## Al6SbP2As3 (P31m)
DFT-PBEsol results
bulk modulus B: 73 GPa

## HfMoN2 (P-6m2)
PET-OMAD-S (machine-learned potential) results
bulk modulus B: 240 GPa